With r2SCAN+rVV10, we obtain for an O atom (bonded to C and Al; accepting an H bond from O; one of 3 alike) of intact adsorbed Al(OiPr)3 on hydroxylated α-Al₂O₃(0001) surface with 15.3 bridging OH groups per nm² (adsorbed at a surface density of 0.73 × 10¹⁴ per cm²) an internuclear distance of the oxygen-carbon bond of 1.42 Å, an internuclear distance of the oxygen-aluminum bond of 1.73 Å, a H-bond distance as acceptor, measured to the H on the donor O of 1.88 Å and a height h above the top non-H atom of the adsorbate-free slab of 2.4 Å.
Calculations on an O atom (bonded to C; 3.7 Å above the adsorbate-free surface's top heavy atom; one of 3 alike) of intact adsorbed Mo(CO)6 on hydroxylated wurtzite ZnO(0001) (5.6 bridging OH/nm²) (adsorbed at a surface density of 0.92 × 10¹⁴ per cm²) with r2SCAN+rVV10 (remark: the slab has an unscreened polarization field; a bond of the surface opens) yield an internuclear distance of the oxygen-carbon bond of 1.15 Å.